DFT results

monoclinic (P21/c) Hf0.5Zr0.5O2 with La on 3.12% of the cation sites, Gd on 3.12% of the cation sites and compensating vacancies on 1.56% of the O sites, stress-free, one quasi-random Hf15Zr15LaGdO63 cell by r2SCAN meta-GGA (remark: not checked against measurements) → smallest of the three pseudocubic lattice parameters 5.157 Å, pseudocubic lattice parameter b_pc, with a_pc ≤ b_pc ≤ c_pc 5.231 Å, pseudocubic long-axis length 5.334 Å
tetragonal (P42/nmc) ZrO₂ co-doped with 6.25 at.% Lu and 6.25 at.% Nb (cation basis), zero stress, one Zr₂₈Lu₂Nb₂O₆₄ special quasirandom structure (SQS) by HSE06 hybrid DFT (remark: not checked against measurements) → smallest of the three pseudocubic lattice parameters 5.078 Å, pseudocubic lattice parameter b_pc, with a_pc ≤ b_pc ≤ c_pc 5.089 Å, pseudocubic long-axis length 5.206 Å
polar orthorhombic (Pca21) ZrO2, clamped to the polar phase's (111) plane at 0% biaxial strain, in its own lowest orientation by r2SCAN meta-GGA (remark: not checked against measurements) → smallest of the three pseudocubic lattice parameters 5.072 Å, pseudocubic lattice parameter b_pc, with a_pc ≤ b_pc ≤ c_pc 5.097 Å, pseudocubic long-axis length 5.286 Å
ZrO₂ + 9.38 at.% Si (cation basis), orthorhombic Pbca, antipolar, zero stress, one Zr₂₉Si₃O₆₄ special quasirandom structure (SQS) by DFT-LDA (remark: not checked against measurements) → smallest of the three pseudocubic lattice parameters 4.961 Å, pseudocubic lattice parameter b_pc, with a_pc ≤ b_pc ≤ c_pc 5.035 Å, pseudocubic long-axis length 5.154 Å
monoclinic P21/c HfO₂ with 12.5% of the cation sites substituted by V and 3.12% left vacant for charge compensation, zero stress, one Hf₂₇V₄O₆₄ special quasirandom structure (SQS) by r2SCAN meta-GGA (remark: not checked against measurements) → smallest of the three pseudocubic lattice parameters 5.078 Å, pseudocubic lattice parameter b_pc, with a_pc ≤ b_pc ≤ c_pc 5.119 Å, pseudocubic long-axis length 5.334 Å
Ti-doped m-Hf₀.₅Zr₀.₅O₂ (P21/c), 12.5 cat% Ti, lattice-matched to the polar phase's (001) plane under 0% biaxial strain, own minimum-energy orientation, cation disorder from a single Hf₁₄Zr₁₄Ti₄O₆₄ SQS by DFT (PBEsol) (remark: not checked against measurements) → smallest of the three pseudocubic lattice parameters 4.992 Å, pseudocubic lattice parameter b_pc, with a_pc ≤ b_pc ≤ c_pc 5.225 Å, pseudocubic long-axis length 5.235 Å
non-polar orthorhombic (Pbcn) Hf0.5Zr0.5O2 with Ti on 9.38% of the cation sites, stress-free, one quasi-random Zr15Hf14Ti3O64 cell by DFT (PBEsol) (remark: not checked against measurements) → smallest of the three pseudocubic lattice parameters 4.916 Å, pseudocubic lattice parameter b_pc, with a_pc ≤ b_pc ≤ c_pc 5.162 Å, pseudocubic long-axis length 5.659 Å
tetragonal (P42/nmc) ZrO2 with Sr on 3.12% of the cation sites and compensating vacancies on 1.56% of the O sites, clamped to the polar phase's (111) plane at -2% biaxial strain, in its own lowest orientation, one quasi-random Zr31SrO63 cell by DFT-LDA (remark: not checked against measurements) → smallest of the three pseudocubic lattice parameters 5.031 Å, pseudocubic lattice parameter b_pc, with a_pc ≤ b_pc ≤ c_pc 5.035 Å, pseudocubic long-axis length 5.110 Å
polar orthorhombic Hf₀.₅Zr₀.₅O₂ (space group Pca2₁), lattice-matched to the polar phase's (111) plane under +3% biaxial strain, own minimum-energy orientation, cation disorder from a single Hf₁₆Zr₁₆O₆₄ SQS by DFT-LDA (remark: not checked against measurements) → smallest of the three pseudocubic lattice parameters 5.061 Å, pseudocubic lattice parameter b_pc, with a_pc ≤ b_pc ≤ c_pc 5.061 Å, pseudocubic long-axis length 5.266 Å
tetragonal (P42/nmc) HfO2 with Ce on 6.25% of the cation sites, with the dopants filling adjacent cation planes in turn, normal to the polar phase's c axis, stress-free, Hf30Ce2O64 cell by DFT-LDA → smallest of the three pseudocubic lattice parameters 5.026 Å, pseudocubic lattice parameter b_pc, with a_pc ≤ b_pc ≤ c_pc 5.029 Å, pseudocubic long-axis length 5.116 Å
monoclinic Hf₀.₂₅Zr₀.₇₅O₂ (P21/c) with uncompensated O vacancies on 6.25% of O sites, zero stress, one Zr₂₄Hf₈O₆₀ special quasirandom structure (SQS) by HSE06 hybrid DFT (remark: not checked against measurements) → smallest of the three pseudocubic lattice parameters 5.131 Å, pseudocubic lattice parameter b_pc, with a_pc ≤ b_pc ≤ c_pc 5.191 Å, pseudocubic long-axis length 5.295 Å
scandium-doped tetragonal HfO₂ (space group P42/nmc) with Sc on 6.25% of its cation sites and compensating vacancies on 1.56% of its O sites, lattice-matched to the polar phase's (111) plane under +2% biaxial strain, own minimum-energy orientation, cation disorder from a single Hf₃₀Sc₂O₆₃ SQS by DFT (PBEsol) (remark: not checked against measurements; the tetragonal cell is distorted, and is tetragonal only on average) → smallest of the three pseudocubic lattice parameters 5.075 Å, pseudocubic lattice parameter b_pc, with a_pc ≤ b_pc ≤ c_pc 5.078 Å, pseudocubic long-axis length 5.189 Å
monoclinic Hf₀.₅Zr₀.₅O₂ (P21/c) with uncompensated O vacancies on 1.56% of O sites, lattice-matched to the polar phase's (001) plane under 0% biaxial strain, own minimum-energy orientation, cation disorder from a single Hf₁₆Zr₁₆O₆₃ SQS by r2SCAN+rVV10 (remark: not checked against measurements) → smallest of the three pseudocubic lattice parameters 5.040 Å, pseudocubic lattice parameter b_pc, with a_pc ≤ b_pc ≤ c_pc 5.247 Å, pseudocubic long-axis length 5.249 Å
Sn-substituted HfO₂ with the tetragonal P42/nmc structure and an Sn cation fraction of 25%, zero stress, one Hf₂₄Sn₈O₆₄ special quasirandom structure (SQS) by DFT (PBEsol) (remark: not checked against measurements; the tetragonal cell is distorted, and is tetragonal only on average) → smallest of the three pseudocubic lattice parameters 5.055 Å, pseudocubic lattice parameter b_pc, with a_pc ≤ b_pc ≤ c_pc 5.075 Å, pseudocubic long-axis length 5.272 Å
Si-doped m-ZrO₂ (P21/c), 3.12 cat% Si, zero stress, one Zr₃₁SiO₆₄ special quasirandom structure (SQS) by DFT-LDA (remark: not checked against measurements) → smallest of the three pseudocubic lattice parameters 5.074 Å, pseudocubic lattice parameter b_pc, with a_pc ≤ b_pc ≤ c_pc 5.148 Å, pseudocubic long-axis length 5.258 Å
Hf₀.₅Zr₀.₅O₂ + 6.25 at.% Si (cation basis), orthorhombic Pbca, antipolar, lattice-matched to the polar phase's (111) plane under 0% biaxial strain, own minimum-energy orientation, cation disorder from a single Hf₁₅Zr₁₅Si₂O₆₄ SQS by r2SCAN meta-GGA (remark: not checked against measurements) → smallest of the three pseudocubic lattice parameters 5.032 Å, pseudocubic lattice parameter b_pc, with a_pc ≤ b_pc ≤ c_pc 5.075 Å, pseudocubic long-axis length 5.232 Å
tetragonal P42/nmc phase of HfO₂ with Mo substituting on 12.5% of the cation sublattice, charge-balanced by vacancies on 6.25% of the cation sites, zero stress, one Hf₂₆Mo₄O₆₄ special quasirandom structure (SQS) by r2SCAN+rVV10 (remark: not checked against measurements; the tetragonal cell is distorted, and is tetragonal only on average) → smallest of the three pseudocubic lattice parameters 5.035 Å, pseudocubic lattice parameter b_pc, with a_pc ≤ b_pc ≤ c_pc 5.053 Å, pseudocubic long-axis length 5.221 Å
monoclinic (P21/c) Hf0.5Zr0.5O2 with Ge on 6.25% of the cation sites, clamped to the polar phase's (111) plane at +1% biaxial strain, in its own lowest orientation, one quasi-random Hf15Zr15Ge2O64 cell by r2SCAN meta-GGA (remark: not checked against measurements; the monoclinic phase is strongly distorted) → smallest of the three pseudocubic lattice parameters 5.077 Å, pseudocubic lattice parameter b_pc, with a_pc ≤ b_pc ≤ c_pc 5.183 Å, pseudocubic long-axis length 5.436 Å
vacancy-compensated Ca-doped Hf₀.₅Zr₀.₅O₂ (monoclinic, P21/c) with 3.12% Ca on cation sites and 1.56% vacancies on O sites, lattice-matched to the polar phase's (001) plane under -1% biaxial strain, own minimum-energy orientation, cation disorder from a single Zr₁₆Hf₁₅CaO₆₃ SQS by r2SCAN meta-GGA (remark: not checked against measurements) → smallest of the three pseudocubic lattice parameters 5.005 Å, pseudocubic lattice parameter b_pc, with a_pc ≤ b_pc ≤ c_pc 5.216 Å, pseudocubic long-axis length 5.351 Å
antipolar o-HfO₂ (Pbca) with 3.12% Ba cation substitution compensated by 1.56% vacancies on the O sublattice, lattice-matched to the polar phase's (001) plane under 0% biaxial strain, own minimum-energy orientation, cation disorder from a single Hf₃₁BaO₆₃ SQS by r2SCAN meta-GGA (remark: not checked against measurements) → smallest of the three pseudocubic lattice parameters 5.033 Å, pseudocubic lattice parameter b_pc, with a_pc ≤ b_pc ≤ c_pc 5.085 Å, pseudocubic long-axis length 5.269 Å
tetragonal (P42/nmc) ZrO2 with La on 12.5% of the cation sites, Si on 6.25% of the cation sites and compensating vacancies on 3.12% of the O sites, stress-free, one quasi-random Zr26La4Si2O62 cell by r2SCAN meta-GGA (remark: not checked against measurements; the tetragonal cell is distorted, and is tetragonal only on average) → smallest of the three pseudocubic lattice parameters 5.166 Å, pseudocubic lattice parameter b_pc, with a_pc ≤ b_pc ≤ c_pc 5.213 Å, pseudocubic long-axis length 5.223 Å
(Y, Ga)-codoped Hf₀.₅Zr₀.₅O₂ in the antipolar Pbca structure (6.25% and 6.25% cation substitution, respectively, with compensating vacancies at 3.12% of O sites), zero stress, one Hf₁₄Zr₁₄Y₂Ga₂O₆₂ special quasirandom structure (SQS) by r2SCAN meta-GGA (remark: not checked against measurements) → smallest of the three pseudocubic lattice parameters 5.042 Å, pseudocubic lattice parameter b_pc, with a_pc ≤ b_pc ≤ c_pc 5.105 Å, pseudocubic long-axis length 5.244 Å
P21/c ZrO₂ co-doped with 6.25% Ga on the cation sublattice and 3.12% F on the anion sublattice, zero stress, one Zr₃₀Ga₂O₆₂F₂ special quasirandom structure (SQS) by DFT-LDA (remark: not checked against measurements) → smallest of the three pseudocubic lattice parameters 5.086 Å, pseudocubic lattice parameter b_pc, with a_pc ≤ b_pc ≤ c_pc 5.148 Å, pseudocubic long-axis length 5.264 Å
vacancy-compensated In-doped HfO₂ (monoclinic, P21/c) with 6.25% In on cation sites and 1.56% vacancies on O sites, lattice-matched to the polar phase's (111) plane under 0% biaxial strain, own minimum-energy orientation, cation disorder from a single Hf₃₀In₂O₆₃ SQS by r2SCAN meta-GGA (remark: not checked against measurements) → smallest of the three pseudocubic lattice parameters 5.063 Å, pseudocubic lattice parameter b_pc, with a_pc ≤ b_pc ≤ c_pc 5.179 Å, pseudocubic long-axis length 5.410 Å
polar orthorhombic (Pca21) Hf0.5Zr0.5O2 with Ga on 6.25% of the cation sites and compensating vacancies on 1.56% of the O sites, clamped to the polar phase's (001) plane at +2% biaxial strain, in its own lowest orientation, one quasi-random Hf15Zr15Ga2O63 cell by DFT (PBEsol) (remark: not checked against measurements) → smallest of the three pseudocubic lattice parameters 4.965 Å, pseudocubic lattice parameter b_pc, with a_pc ≤ b_pc ≤ c_pc 5.123 Å, pseudocubic long-axis length 5.340 Å
vacancy-compensated Nd-doped ZrO₂ (monoclinic, P21/c) with 6.25% Nd on cation sites and 1.56% vacancies on O sites, lattice-matched to the polar phase's (001) plane under +2% biaxial strain, own minimum-energy orientation, cation disorder from a single Zr₃₀Nd₂O₆₃ SQS by r2SCAN meta-GGA (remark: not checked against measurements) → smallest of the three pseudocubic lattice parameters 5.195 Å, pseudocubic lattice parameter b_pc, with a_pc ≤ b_pc ≤ c_pc 5.198 Å, pseudocubic long-axis length 5.417 Å
ZrO₂:Al,V (9.38 and 9.38 cat%, respectively) in the monoclinic P21/c phase, zero stress, one Zr₂₆Al₃V₃O₆₄ special quasirandom structure (SQS) by r2SCAN+rVV10 (remark: not checked against measurements) → smallest of the three pseudocubic lattice parameters 5.076 Å, pseudocubic lattice parameter b_pc, with a_pc ≤ b_pc ≤ c_pc 5.091 Å, pseudocubic long-axis length 5.358 Å
tetragonal (P42/nmc) HfO2 with Y on 6.25% of the cation sites and Ta on 6.25% of the cation sites, stress-free, one quasi-random Hf28Y2Ta2O64 cell by DFT-LDA (remark: not checked against measurements; the atoms moved further after the cell was relaxed, which leaves some stress) → smallest of the three pseudocubic lattice parameters 5.017 Å, pseudocubic lattice parameter b_pc, with a_pc ≤ b_pc ≤ c_pc 5.036 Å, pseudocubic long-axis length 5.100 Å
vacancy-compensated Mn-doped Hf₀.₅Zr₀.₅O₂ (monoclinic, P21/c) with 6.25% Mn on cation sites and 3.12% vacancies on O sites, zero stress, one Hf₁₅Zr₁₅Mn₂O₆₂ special quasirandom structure (SQS) by DFT-LDA (remark: not checked against measurements) → smallest of the three pseudocubic lattice parameters 5.077 Å, pseudocubic lattice parameter b_pc, with a_pc ≤ b_pc ≤ c_pc 5.146 Å, pseudocubic long-axis length 5.235 Å
antipolar o-HfO₂ (Pbca) with 6.25% Er cation substitution compensated by 1.56% vacancies on the O sublattice, zero stress, one Hf₃₀Er₂O₆₃ special quasirandom structure (SQS) by r2SCAN meta-GGA (remark: not checked against measurements) → smallest of the three pseudocubic lattice parameters 5.037 Å, pseudocubic lattice parameter b_pc, with a_pc ≤ b_pc ≤ c_pc 5.082 Å, pseudocubic long-axis length 5.244 Å
vacancy-compensated Al-doped Hf₀.₅Zr₀.₅O₂ (monoclinic, P21/c) with 12.5% Al on cation sites and 3.12% vacancies on O sites, lattice-matched to the polar phase's (111) plane under +2% biaxial strain, own minimum-energy orientation, cation disorder from a single Hf₁₄Zr₁₄Al₄O₆₂ SQS by r2SCAN+rVV10 (remark: not checked against measurements) → smallest of the three pseudocubic lattice parameters 4.900 Å, pseudocubic lattice parameter b_pc, with a_pc ≤ b_pc ≤ c_pc 5.100 Å, pseudocubic long-axis length 5.311 Å
tetragonal (P42/nmc) Hf₀.₅Zr₀.₅O₂ co-doped with 12.5 at.% La and 12.5 at.% Nb (cation basis), zero stress, one Hf₁₂Zr₁₂La₄Nb₄O₆₄ special quasirandom structure (SQS) by DFT-LDA (remark: not checked against measurements) → smallest of the three pseudocubic lattice parameters 5.097 Å, pseudocubic lattice parameter b_pc, with a_pc ≤ b_pc ≤ c_pc 5.107 Å, pseudocubic long-axis length 5.153 Å